{"formula": "Mg₄PtCu(332) surface", "sg": "No. 97", "xc": "r2SCAN", "vacuum work function [eV]": 3.80}